Compound; System; Method; Remark; C_Q (e²qQ/h) of ¹⁷O [MHz]
InGaZnO4 in the amorphous state; "O atom (bonded to 2 In, 1 Ga and 1 Zn; 3.25 Å from the defect) at an O vacancy holding two H (charge +2; as one H on metal and a hydroxyl; the missing O was bonded to 2 In and 1 Ga; nearest metals Ga at 1.8 Å, In at 2.1 Å, In at 3.0 Å, Ga at 3.7 Å and Ga at 3.7 Å)"; HSE06 on r2SCAN geometries; "such values missed their lab check; a learned potential made the glass"; -3.88